Calculated properties

La₅Mg₄Al₄ intermetallic (No. 87) by r2SCAN -> ΔHf -0.27 eV per atom
LaIr2SnGe (P4/nmm) by r2SCAN -> modulus of rigidity 39.9 GPa, Young's modulus 110 GPa, Poisson's ratio σ 0.37, volumetric mass density 11.6 g/cm3, hydrostatic bulk modulus 146 GPa, universal anisotropy factor AU 0.26
sodium yttrium chloride (NaYCl₄) (No. 13) by r2SCAN+rVV10 -> average volume per atom 26.6 A^3/atom
yttrium silver silicide (YAg₂Si₂) (No. 139) by r2SCAN (remark: metallic, and in good metals electrons carry most of the heat) -> electronic thermal conductivity LσT at room temperature (Wiedemann–Franz) 62 W m⁻¹ K⁻¹, ratio of bulk modulus to shear modulus 1.81, vl 5.32 km s⁻¹, shear-wave speed cs 3.00 km s⁻¹, average sound speed v_avg 3.34 km s⁻¹, Debye temperature θD 376 K, theoretical minimum κL 0.90 W m⁻¹ K⁻¹
Ba₂PtBi₂ intermetallic (No. 12) by r2SCAN+rVV10 -> lightness in the CIE L*a*b* color space 66, CIELAB a* (+ red, − green) 0.00, CIE b* -2, chroma in the CIE L*a*b* colour space 2
scandium magnesium tin carbide (Sc₂MgSnC) (No. 123) by r2SCAN -> Fermi-level density of states g(EF) in the presence of SOC 0.09 per eV per atom
Y₆GeS₅ (No. 12) by r2SCAN -> reflectance at 450 nm 23 %, reflectance at 550 nm 20 %, reflectance at 633 nm 18 %, reflectance at 650 nm 29 %
cesium calcium sulfide (Cs₆CaS₄) (No. 186) by r2SCAN+rVV10 -> shortest Ca–S distance 2.71 Å, shortest Cs–S distance 3.45 Å